Crystal, Space group, Case, Theory, Remark, Substitution energy E_sub [eV]
Ga10AlInP10As2, P1, "Se substituting for P (site 9 of 10), 1 in 10", PBE+D3, doubtful: it includes the strain energy of another functional's geometry, 0.52
TaNbAsP, Imm2, "germanium at the arsenic position (GeAs), 1-in-9 replacement", r2SCAN meta-GGA, -, 1.14
copper monosulfide (CuS), P42/mmc, "lithium at the copper position (LiCu), 1-in-16 replacement", SevenNet-0 (machine-learned potential), -, -1.32
CoAgCu2Al6, P3m1, "magnesium at the copper position (MgCu) (next to 3 Ag and 8 Al), 1-in-6 replacement", DFT (PBEsol), -, 2.00